Mo((CH3)3CN)(N(CH3)2)2 adsorbed on Mo(110) precovered with 9.1 O per nm², 1.75 nm² cell by rev-vdW-DF2 → shortest bond between an Mo atom of the adsorbate and an Mo atom of the surface 2.48 Å, minimum adsorbate–surface C–Mo distance 2.63 Å, minimum adsorbate–surface H–Mo distance 2.16 Å, minimum adsorbate–surface N–Mo distance 2.16 Å, longest intra-adsorbate C-C bond length 1.54 Å, longest Mo-N bond length in the adsorbate 2.14 Å